[r²SCAN+rVV10] LaTiSbS₆ in Cmc2₁, no. 36, nonmagnetic calculation: formation energy = -1.22 eV/atom